Computed values

Co3Hf2Ge [P63/mmc], (10-10) surface plane, 8.6 Å slab
functional: r²SCAN
surface energy: 2.64 J/m2

manganese mononitride (MnN) [I4/m], (110) surface plane, 15.8 Å slab
functional: LDA
remark: doubtful: it includes the strain energy of another functional's geometry
surface energy: 1.12 J/m2

manganese(II) orthogermanate (Mn2GeO4) [Pbam], (010) surface plane, 9.3 Å slab
functional: PBEsol
remark: not the ground state
surface energy: 0.93 J/m2

Ag2GeS2Te [Imm2], (100) surface, 6.2 Å film
functional: PBEsol
surface energy: 0.33 J/m2

Cu2BaP4 [Fddd], (010) surface plane, 10.0 Å slab
functional: PBEsol
surface energy: 0.80 J/m2

NbK2RbO4 [I-42m], (100) surface plane, 5.9 Å slab
functional: HSE06
remark: doubtful: it includes the strain energy of another functional's geometry
surface energy: 0.32 J/m2

La8PtAu2 [C2/m], (110) surface, 5.0 Å film
functional: BLYP
remark: doubtful: it includes the strain energy of another functional's geometry
surface energy: 0.63 J/m2

PtGdSi [I41md], (110) surface plane, 5.8 Å slab
functional: HSE06
remark: doubtful: it includes the strain energy of another functional's geometry
surface energy: 1.40 J/m2

Sc4Ni2ZnGa [R-3m], (10-10) surface, 6.6 Å film
functional: r²SCAN
surface energy: 1.54 J/m2

YAsSe [Pnma], (010) surface plane, 9.6 Å slab
functional: PBEsol
surface energy: 1.29 J/m2

SrPtPdO6 [P312], (11-20) surface, 7.8 Å film
functional: SevenNet-0 (machine-learned potential)
surface energy: 0.96 J/m2

Ni2Co2GeSi3 [Fmm2], (110) surface plane, 11.0 Å slab
functional: r²SCAN
remark: doubtful: it includes the strain energy of another functional's geometry
surface energy: 1.26 J/m2